When the reaction SiH2SiH2* → 2 SiH2* on Si-terminated Mo5Si3(110) is calculated with rev-vdW-DF2 (remark: not checked against measurements), the energy of reaction with all species adsorbed separately is -0.08 eV.
When the dissociation of adsorbed CH3CHCH into adsorbed CH2CHCH and H on the Al/Ni-terminated NiAl(110) surface is calculated with rev-vdW-DF2 (remark: not checked against measurements), the energy of reaction with all species adsorbed separately is 0.26 eV.